First-principles data

Within HSE, non-crystalline Se0.56As0.28Si0.16 (remark: a learned potential made the glass) is found to have a calculated bandgap without tail states of 2.574 eV. Within HSE, non-crystalline As0.4Se0.323Te0.207Si0.07 (remark: a learned potential made the glass) is found to have a calculated bandgap without tail states of 1.877 eV. amorphous As41Ga9Si8Te42 was studied in r2SCAN+D3 (remark: a learned potential made the glass), where its calculated bandgap without tail states equals 1.158 eV. Within HSE, non-crystalline Te0.63Ge0.21Si0.16 (remark: a learned potential made the glass) is found to have a calculated bandgap without tail states of 1.355 eV.